Calculated properties

compound	case	method	remark	result
hydroxylated bixbyite In2O3(111), with 3.4 bridging OH per nm², after adsorbing 4.5 HCl per nm²	1.78 nm² cell	r²SCAN+rVV10	a rebuilt layer, which a real surface needn't reach; from a provisional projection	mean ICOHP of the intact back bonds to In before the modification (surface O bonded to 1 H of the added atoms) -3.96 eV; mean ICOHP of the intact back bonds to In after the modification (surface O bonded to 1 H of the added atoms) -2.89 eV
the gas-phase reaction TaCl4(OSiH3) → TaCl4 + OSiH3	-	PBE0-D3(BJ)	not checked against measurements	bond dissociation enthalpy at 298 K 435.7 kJ/mol; reaction entropy at 298 K and 1 bar 170 J/(mol K)